Computed values

With r²SCAN+rVV10, we obtain for B1-phase GaN with Zn occupying 12.5% and W occupying 4.17% of cation sites (σ = 0, single SQS configuration, Ga40Zn6W2N48) (remark: this method missed its lab check) an energy above the wurtzite phase of 733.6 meV per formula unit. With LDA, we obtain for zinc blende Al0.67Sc0.33N with Hf on 2.08% of the cation sites and C on 2.08% of the anion sites (stress-free, one quasi-random Al31Sc16HfCN47 cell) (remark: not checked against measurements) an energy above the wurtzite phase of 113.7 meV per formula unit.